First-principles data

Calculations on ScGe2SbTe5 in P3m1 (-1% biaxial strain in the (0001) plane) with LDA yield an energy relative to the unstrained cell of 1.664 meV/atom and a mean in-plane stress, positive in tension of -0.972 GPa.